Simulation summary

1. NbTaAsP (space group Cc), neutral V_Nb defect (site 1 of 2), 32-atom cell, from the pure elements: r2SCAN+rVV10 formation energy 4.30 eV